First-principles data

Within DFT-LDA, the (110) surface of Sc2Hf2N3 (C2/m) (9.1 Å film) (remark: doubtful: it includes the strain energy of another functional's geometry) is found to have a surface energy of 2.93 J/m2. Cs2ZnSnTe4 (I-42m) was studied in PET-OMat-S (machine-learned potential), where its bulk modulus equals 14 GPa. Within SG4, Li substituting for Pd in LaPt4Pd (P-6m2) (1 in 6) (remark: doubtful: it includes the strain energy of another functional's geometry) is found to have a substitution energy of -0.23 eV. Within SevenNet-0 (machine-learned potential), a neutral Ti-on-Cu antisite (12-fold site) in Ti3Cu4Si2 (P-62m) (27-atom cell, from the pure elements) is found to have a defect formation energy of 0.08 eV. orthorhombic MnTlCl3 (010) (Pnma) (t_film = 5.6 Å) was studied in PET-OMat-S (machine-learned potential), where its surface energy equals 0.12 J/m2. tetragonal HfFr4Te4 (110) (I-42m) (t_film = 16.4 Å) was studied in r2SCAN meta-GGA, where its mean distance to the nearest neighbour equals 3.260 Å, its distance between the film's outermost nuclei equals 15.89 Å and its shortest distance between two atoms equals 2.690 Å. Within DFT (PBEsol), a neutral Ir vacancy (site 1 of 2) in TaWIr6 (P-6m2) (24-atom cell, from the pure elements) is found to have a defect formation energy of 3.05 eV. A (0001)-oriented film of Ni3Ta (~13 Å thick, outermost Ni replaced by Fe) was studied in DFT (PBEsol), where its density of states within about 0.2 eV of the Fermi level equals 0.746 states/eV per atom, its spin polarisation near the Fermi level equals -42.21 % and its largest spin moment on one atom equals 1.684 μB. Cobalt replacing germanium (CoGe) (4-fold site) in tetragonal Ge3N4 (I41/amd) (substituted fraction x = 1/12) was studied in vdW-DF2 (remark: doubtful), where its substitution energy equals 1.91 eV. FeRu2Sn3 (Imma) was studied in PET-OMat-S (machine-learned potential), where its bulk modulus equals 125 GPa. cubic AlAu2Hf3 (Fd-3m) was studied in mBEEF (remark: doubtful: it includes the strain energy of another functional's geometry), where its energy of formation equals -0.55 eV/atom. Within HSE06 hybrid DFT, tetragonal InK3Br4 (I4/mmm) is found to have an energy of formation of -1.63 eV/atom.